First-principles data

Compound & Space group & System & Theory & Result \\
\hline
LiCaSbSiO6 & P42/n & (210) surface & r2SCAN meta-GGA & surface energy 1.13 J/m2 \\
Ti3V2O11 & C2 & - & r²SCAN+U & ΔEf -2.84 eV per atom \\